{"compound": "hexagonal Na3Sb", "space_group": "P63/mmc", "method": "PBEsol", "lattice parameter along the a axis [Å]": 5.316, "unit-cell parameter c [Å]": 9.452, "experiment": "a = 5.37 Å (hP8)"}